| Compound | Symmetry | Case | Functional | Remark | Result |
|---|---|---|---|---|---|
| VW5N6 | P-6m2 | carbon on the nitrogen site (C_N) (site 1 of 3), on 1 of 24 sublattice sites | r2SCAN+D3(BJ)-ATM | - | substitution energy -0.47 eV |
| ScHfAg4 | P4/mmm | neutral Ag-on-Sc antisite, 24-atom cell | rMS-RPBEl | - | density of states within about 0.4 eV of the Fermi level 0.472 states/eV per atom |
| Ag3Sn(1 0 0) | Imm2 | t_film = 9.4 Å | HLE17 | - | work function 4.76 eV |
| MnHgC4N4S4 | P1 | - | MGGAC | - | largest spin moment on one atom 4.442 μB |
| Sn5Ge5Si2 | Pm | indium on the germanium site (In_Ge) (next to 1 Ge and 3 Sn), on 1 of 10 sublattice sites | DFT (r2SCAN) | - | density of states within about 0.4 eV of the Fermi level 0.150 states/eV per atom |
| Mg4Sc3Ag | P4/mmm | - | DFT (r2SCAN) | - | density of states within about 0.4 eV of the Fermi level 0.778 states/eV per atom |
| La2FeAlO6(1 0 0) | I4/m | t_film = 8.1 Å | DFT (PBEsol) | not the ground state | surface energy 1.07 J/m2 |
| Rb2CaBr4(0 0 1) | C2/m | t_film = 8.1 Å | hybrid DFT (HSE06) | - | calculated smallest direct gap 5.030 eV |
| Pd3Cu(0001) | P63/mmc | t_film = 6.7 Å | r2SCAN+SOC | - | work function 5.18 eV |
| BaAg2 | P6/mmm | - | DFT-LDA | doubtful: it includes the strain energy of another functional's geometry | energy of formation -0.20 eV/atom |
| Sc3Pt2Ag3 | P-62m | - | hybrid DFT (HSE06) | doubtful: it includes the strain energy of another functional's geometry | energy of formation -0.79 eV/atom |
| Ba2La2SbAs | Cmcm | - | HSEsol | - | calculated band gap 0.00 eV |